BaCaPd₄Sn₂ (P6̄m2, hexagonal) by r2SCAN => mean Bader charge (Ba) 1.28 e, mean Bader charge (Ca) 1.43 e, mean Bader charge (Pd) -0.76 e, mean Bader charge (Sn) 0.15 e
alpha-BaCaAlF₇ by r2SCAN => mean Bader charge (Ba) 1.76 e, mean Bader charge (Ca) 1.70 e, mean Bader charge (Al) 2.63 e, mean Bader charge (F) -0.87 e